Simulation summary

formula & symmetry & theory & remark & result \\
\hline
SrCaSn$_2$O$_6$ & Pmn2$_1$, no. 31 & r²SCAN & signs depend on the cell's orientation & piezoelectric strain constant d15 -3.1 pC/N; piezoelectric strain constant d24 -0.6 pC/N; piezoelectric strain constant d31 1.0 pC/N; piezoelectric strain constant d32 0.2 pC/N; piezoelectric strain constant d33 -1.6 pC/N \\
Nd$_2$WO$_6$ & P2$_1$2$_1$2$_1$, no. 19 & r²SCAN & signs depend on the cell's orientation & piezoelectric strain constant d14 0.5 pC/N; piezoelectric strain constant d25 11.2 pC/N; piezoelectric strain constant d36 -2.4 pC/N \\
Cd$_3$Te$_2$S & P3m1, no. 156 & r²SCAN+rVV10 and r²SCAN & signs depend on the cell's orientation & piezoelectric strain constant d15 4.5 pC/N; piezoelectric strain constant d22 1.9 pC/N; piezoelectric strain constant d31 1.6 pC/N; piezoelectric strain constant d33 -4.6 pC/N \\
Ag2MnSnS4 & I-4 & r²SCAN and HSE06 & signs depend on the cell's orientation & piezoelectric strain constant d14 18.1 pC/N; piezoelectric strain constant d15 -1.2 pC/N; piezoelectric strain constant d31 -0.1 pC/N; piezoelectric strain constant d36 9.5 pC/N \\
FeSi$_4$As$_4$ & P1, no. 1 & r²SCAN & signs depend on the cell's orientation & piezoelectric strain constant d31 0.0 pC/N; piezoelectric strain constant d32 -0.3 pC/N; piezoelectric strain constant d33 0.6 pC/N; piezoelectric strain constant d34 1.7 pC/N; piezoelectric strain constant d35 -1.6 pC/N; piezoelectric strain constant d36 0.6 pC/N \\
Gd$_3$Y$_{13}$O$_{24}$ & C2, no. 5 & r²SCAN and HSE06 & signs depend on the cell's orientation & piezoelectric strain constant d34 -0.1 pC/N; piezoelectric strain constant d36 0.0 pC/N \\
Cu$_3$Fe$_4$V$_6$O$_{24}$ & P1, no. 1 & r²SCAN+U and HSE06 & signs depend on the cell's orientation & piezoelectric strain constant d21 -0.4 pC/N; piezoelectric strain constant d22 0.2 pC/N; piezoelectric strain constant d23 0.6 pC/N; piezoelectric strain constant d24 2.3 pC/N; piezoelectric strain constant d25 -1.1 pC/N; piezoelectric strain constant d26 -1.1 pC/N \\
ordered Hf$_{0.5}$Ti$_{0.5}$O$_2$ & P1, no. 1 & r²SCAN & signs depend on the cell's orientation & piezoelectric strain constant d21 -2.2 pC/N; piezoelectric strain constant d22 5.8 pC/N; piezoelectric strain constant d23 1.7 pC/N; piezoelectric strain constant d24 0.8 pC/N; piezoelectric strain constant d25 1.4 pC/N; piezoelectric strain constant d26 -1.6 pC/N \\
Ho$_3$GaS$_6$ & Cmc2$_1$, no. 36 & r²SCAN & signs depend on the cell's orientation & piezoelectric strain constant d15 2.5 pC/N; piezoelectric strain constant d24 -0.6 pC/N; piezoelectric strain constant d31 -0.6 pC/N; piezoelectric strain constant d32 -1.9 pC/N; piezoelectric strain constant d33 1.5 pC/N \\
Mg$_2$(AsO$_4$)F & Cc, no. 9 & r²SCAN & signs depend on the cell's orientation & piezoelectric strain constant d31 -2.2 pC/N; piezoelectric strain constant d32 -0.2 pC/N; piezoelectric strain constant d33 0.9 pC/N; piezoelectric strain constant d35 2.2 pC/N \\
Nb$_2$P$_4$O$_{15}$ & P2$_1$, no. 4 & r²SCAN & signs depend on the cell's orientation & piezoelectric strain constant d14 0.4 pC/N; piezoelectric strain constant d16 -0.2 pC/N; piezoelectric strain constant d21 -0.2 pC/N; piezoelectric strain constant d22 1.6 pC/N; piezoelectric strain constant d23 -0.1 pC/N; piezoelectric strain constant d25 -0.2 pC/N \\
CuCr$_4$TiSe$_8$ & F$\bar{4}$3m, no. 216 & r²SCAN+U and HSE06 & signs depend on the cell's orientation & piezoelectric strain constant d14 7.8 pC/N \\